Simulation summary

* ZnY₂O₄ (Cmcm): MACE-MPA-0 (machine-learned potential) volume 13.7 Å³/atom